Simulation summary

Cd2KSbBr8 (#10) | r2SCAN+rVV10 | Cd–Br nearest-neighbor distance 2.73 Å | Sb–Br nearest-neighbor distance 2.79 Å | K–Br nearest-neighbor distance 3.08 Å